Calculated properties

- a bilayer of HfSSe (S-Hf-Se from the bottom) on HfSSe (Se-Hf-S from the bottom) in AcB BaC stacking, sites lettered from the bottom, anions in capitals: rev-vdW-DF2 (remark: not checked against measurements; sensitive to the choice of valence shells) energy relative to AcB CbA stacking 48.57 meV per unit cell, interlayer spacing d (between the facing atomic planes) 3.491 angstrom
- a bilayer of BiTeBr (Te-Bi-Br from the bottom) on BiTeBr (Br-Bi-Te from the bottom) with its upper layer shifted 5/6 of the cell's long diagonal from AcB BaC stacking, sites lettered from the bottom, anions in capitals, AcB CbA is at 1/3: r2SCAN+rVV10 (remark: not checked against measurements) energy relative to AcB CbA stacking 56.27 meV per unit cell, interlayer spacing d (between the facing atomic planes) 3.778 angstrom